{"formula": "a shorted capacitor of polar (Pca21) HfO2 (111) between Ru(0001) electrodes", "case": "6 cation planes thick, hcp Ru strained to fit the film, abrupt single-domain model, polarization counted from cubic fluorite, with 1/2 O removed and 1/2 N added for each outermost cation at its top interface, polarized toward the top interface", "xc": "r2SCAN+rVV10", "remark": "not checked against measurements", "zero-field out-of-plane polarisation of the structure at the film centre, referenced to the cubic fluorite phase [μC/cm2]": 31.1, "D at the film center [μC/cm2]": 30.7, "relative change in out-of-plane lattice spacing from bulk to film center at the same in-plane lattice [%]": 0.1, "average out-of-plane polar displacement of cations relative to anions in the bulk [Å]": 0.17}
{"formula": "slab of Pca2_1 Hf0.5Zr0.5O2(111) in contact on both sides with the (111) surface of short-circuited iridium electrodes", "case": "6 cation planes thick, ordered alloy, fcc Ir strained to fit the film, abrupt single-domain model, polarization counted from cubic fluorite, with 1/2 O removed and 1/2 F added for each outermost cation at its top interface, polarized away from the top interface", "xc": "r2SCAN+rVV10", "remark": "not checked against measurements", "zero-field out-of-plane polarisation of the structure at the film centre, referenced to the cubic fluorite phase [μC/cm2]": 35.9, "D at the film center [μC/cm2]": 37.2, "relative change in out-of-plane lattice spacing from bulk to film center at the same in-plane lattice [%]": -0.1, "average out-of-plane polar displacement of cations relative to anions in the bulk [Å]": 0.17}
{"formula": "zero-bias MIM junction of FE ZrO2(111) (Pca2_1) with Ru(0001) on both sides", "case": "8 cation planes thick, hcp Ru strained to fit the film, abrupt single-domain model, polarization counted from cubic fluorite", "xc": "r2SCAN+rVV10", "remark": "not checked against measurements", "zero-field out-of-plane polarisation of the structure at the film centre, referenced to the cubic fluorite phase [μC/cm2]": 34.5, "D at the film center [μC/cm2]": 35.1, "relative change in out-of-plane lattice spacing from bulk to film center at the same in-plane lattice [%]": 0.0, "average out-of-plane polar displacement of cations relative to anions in the bulk [Å]": 0.17}
{"formula": "a shorted capacitor of polar (Pca21) Hf0.5Zr0.5O2 (001) between RuAl(110) electrodes", "case": "8 cation planes thick, ordered alloy, CsCl-type RuAl strained to fit the film, abrupt single-domain model, polarization counted from cubic fluorite, with 1/2 H added for each outermost cation at its top interface, polarized away from the top interface", "xc": "r2SCAN+rVV10", "remark": "not checked against measurements", "zero-field out-of-plane polarisation of the structure at the film centre, referenced to the cubic fluorite phase [μC/cm2]": 56.4, "D at the film center [μC/cm2]": 57.0, "relative change in out-of-plane lattice spacing from bulk to film center at the same in-plane lattice [%]": -0.1, "average out-of-plane polar displacement of cations relative to anions in the bulk [Å]": 0.29}
{"formula": "shorted wurtzite-Al0.67Sc0.33N (0001) capacitor with Mo(110) as the lower and Al(111) as the upper electrode", "case": "8 cation planes thick, ordered alloy with zigzag chains of the rarer cation, bcc Mo and fcc Al strained to fit the film, abrupt single-domain model, polarized away from the top interface", "xc": "r2SCAN+rVV10", "remark": "not checked against measurements; an electrode reconstructed", "polarisation perpendicular to the film for its central atomic structure at E = 0, relative to the h-BN-like layered phase [μC/cm2]": 109.8, "D at the film center [μC/cm2]": 111.1, "relative change in out-of-plane lattice spacing from bulk to film center at the same in-plane lattice [%]": 0.3}
{"formula": "a shorted capacitor of polar (Pca21) HfO2 (111) between Au(111) electrodes", "case": "6 cation planes thick, fcc Au strained to fit the film, abrupt single-domain model, polarization counted from cubic fluorite", "xc": "r2SCAN+rVV10", "remark": "not checked against measurements; the electrode is strained by up to 7.7%; an electrode reconstructed", "zero-field out-of-plane polarisation of the structure at the film centre, referenced to the cubic fluorite phase [μC/cm2]": 26.8, "D at the film center [μC/cm2]": 25.1, "relative change in out-of-plane lattice spacing from bulk to film center at the same in-plane lattice [%]": 0.0}
{"formula": "tetragonal (P4mm) PbZr0.5Ti0.5O3(001) sandwiched between short-circuited Au(001) electrodes", "case": "16 cation planes thick, ending in (Zr,Ti)O2 below and PbO above, ordered alloy, fcc Au strained to fit the film, abrupt single-domain model, polarized away from the top interface", "xc": "r2SCAN+rVV10", "remark": "not checked against measurements", "out-of-plane zero-field polarization of the structure at the film center [μC/cm2]": 69.9, "relative change in out-of-plane lattice spacing from bulk to film center at the same in-plane lattice [%]": -1.4, "average out-of-plane polar displacement of cations relative to anions in the bulk [Å]": 0.42}
{"formula": "a shorted capacitor of tetragonal (P4mm) KNbO3 (001) between TiN(001) electrodes", "case": "16 cation planes thick, ending in NbO2 below and KO above, rock-salt TiN strained to fit the film, started as one domain, polarized toward the top interface, polarity named as it started", "xc": "r2SCAN+rVV10", "remark": "not checked against measurements; the electrode is strained by up to 6.0%; the film split into two opposed domains, so its polarization and field are only means; carriers spilled into the film in r2SCAN+rVV10, so barriers and fields reflect a pinned band edge, not the interface", "out-of-plane zero-field polarization of the structure at the film center [μC/cm2]": 1.5}
{"formula": "ferroelectric Pca2_1 ZrO2(001) film sandwiched between Ti-terminated TiN(111) electrodes under short-circuit conditions", "case": "8 cation planes thick, rock-salt TiN strained to fit the film, abrupt single-domain model, polarization counted from cubic fluorite, with 1/2 O added for each outermost cation at its top interface, polarized toward the top interface", "xc": "r2SCAN+rVV10", "remark": "not checked against measurements", "zero-field out-of-plane polarisation of the structure at the film centre, referenced to the cubic fluorite phase [μC/cm2]": 48.2, "D at the film center [μC/cm2]": 46.7, "relative change in out-of-plane lattice spacing from bulk to film center at the same in-plane lattice [%]": 0.2, "average out-of-plane polar displacement of cations relative to anions in the bulk [Å]": 0.29}
{"formula": "ferroelectric Pca2_1 Hf0.5Zr0.5O2(001) film sandwiched between Ta-terminated TaN(111) electrodes under short-circuit conditions", "case": "8 cation planes thick, ordered alloy, rock-salt TaN strained to fit the film, abrupt single-domain model, polarization counted from cubic fluorite, with 1/2 H added for each outermost cation at its top interface, polarized away from the top interface", "xc": "r2SCAN+rVV10", "remark": "not checked against measurements", "zero-field out-of-plane polarisation of the structure at the film centre, referenced to the cubic fluorite phase [μC/cm2]": 62.5, "D at the film center [μC/cm2]": 64.9, "relative change in out-of-plane lattice spacing from bulk to film center at the same in-plane lattice [%]": -0.4, "average out-of-plane polar displacement of cations relative to anions in the bulk [Å]": 0.29}
{"formula": "slab of Pca2_1 Hf0.5Zr0.5O2(111) in contact on both sides with the (111) surface of short-circuited platinum electrodes", "case": "6 cation planes thick, ordered alloy, fcc Pt strained to fit the film, abrupt single-domain model, polarization counted from cubic fluorite, with Al in place of all the outermost cations and 1/2 O removed for each outermost cation at its top interface, polarized away from the top interface", "xc": "r2SCAN+rVV10", "remark": "not checked against measurements; an electrode reconstructed", "zero-field out-of-plane polarisation of the structure at the film centre, referenced to the cubic fluorite phase [μC/cm2]": 30.1, "D at the film center [μC/cm2]": 29.8, "relative change in out-of-plane lattice spacing from bulk to film center at the same in-plane lattice [%]": 0.1}
{"formula": "wurtzite ZnO(0001) film sandwiched between N-terminated HfN(111) electrodes under short-circuit conditions", "case": "8 cation planes thick, rock-salt HfN strained to fit the film, abrupt single-domain model", "xc": "r2SCAN+rVV10", "remark": "not checked against measurements; an electrode reconstructed; carriers spilled into the film in r2SCAN+rVV10, so barriers and fields reflect a pinned band edge, not the interface", "polarisation perpendicular to the film for its central atomic structure at E = 0, relative to the h-BN-like layered phase [μC/cm2]": 87.6}
{"formula": "short-circuited metal-insulator-metal stack (metal: Mo(110), insulator: wurtzite Al0.67Sc0.33N(0001))", "case": "8 cation planes thick, ordered alloy with zigzag chains of the rarer cation, bcc Mo strained to fit the film, single domain, with Mg in place of all the outermost cations at its top interface, polarized away from the top interface", "xc": "r2SCAN+rVV10", "remark": "not checked against measurements", "polarisation perpendicular to the film for its central atomic structure at E = 0, relative to the h-BN-like layered phase [μC/cm2]": 104.0, "D at the film center [μC/cm2]": 103.0, "relative change in out-of-plane lattice spacing from bulk to film center at the same in-plane lattice [%]": -0.1, "average out-of-plane polar displacement of cations relative to anions in the bulk [Å]": 0.50}